* diamond cubic Si (Fd$\bar{3}$m), Te-vacancy complex (TeSi–VSi), charge -1, spin 1/2, about Cs symmetry, nucleus: Si with 4 Si at 2.36 to 2.41 Å, 2.41 Å from the atom with the most spin, mean of 2 alike: DFT-HSE06 (remark: the isotropic part lacks core polarization) isotropic ²⁹Si hyperfine coupling a -41.9 MHz, axial ²⁹Si hyperfine coupling b (A∥ = a + 2b) -5.65 MHz
* beta-Si$_3$N$_4$ (P6$_3$/m), Au interstitial (Au$_\text{i}$), charge -2, spin 1/2, about Cs symmetry, nucleus: Si with 4 N at 1.78 to 1.89 Å and 1 Si at 2.47 Å, with the most spin, mean of 2 alike: DD-PBE0 on HSE06 geometries (remark: this charge is never the stable one; the isotropic part lacks core polarization) isotropic ²⁹Si hyperfine coupling a -207 MHz, axial ²⁹Si hyperfine coupling b (A∥ = a + 2b) -23.6 MHz